AsB (space group F$\bar{4}$3m, #216), Ge_As at the As core of the 90° Shockley partial dislocation, Burgers vector 1/6⟨112⟩, line along ⟨110⟩, glide plane (111), core structure: glide set, with the double-period reconstruction, one defect per 13.5 Å of line by DFT-r2SCAN => nearest-neighbor distance of Ge in bulk, q = -1 2.07 angstrom, Löwdin partial charge of Ge in the bulk for the -1 charge state 0.41 e